Calculated properties

With r2SCAN+rVV10, we obtain for a surface Ta atom (bonded to 10 Ta, and to F and Mo of the adsorbate; 0.1 Å above the adsorbate-free surface's top heavy atom; one of 2 alike) beside reacted MoF6 (split into F4Mo (on Ta) and 2 × F (on Ta)) on clean Ta(110) (coverage 0.81 per nm²) (remark: other products may be lower) a min. Ta-Ta bond distance of 2.81 Å, a length of the longest tantalum–tantalum bond of 3.36 Å, a surface–adsorbate Ta–F bond length of 2.14 Å and a surface–adsorbate Ta–Mo bond length of 2.57 Å.